Calculated properties

Compound; Case; Method; Remark; ΔE‡ from the separately adsorbed reactants [eV]
H transfer from adsorbed HCOOH to adsorbed acac, giving Hacac* + HCOO*, on Rh(100); Hacac: acetylacetone (enol), acac: acetylacetonate; rev-vdW-DF2; "this method missed its lab check; a lower minimum lies just before the saddle; the top lies below the separated reactants or products"; -0.13